Calculated properties

tetragonal ZnLiZrSc (space group P4mm)
functional: MACE-MPA-0 (machine-learned potential)
remark: doubtful: it relaxed to a cell whose proportions differ from the given one's by over 8%; without LO-TO splitting
highest phonon wavenumber at q = 0 (without LO–TO splitting): 343 1/cm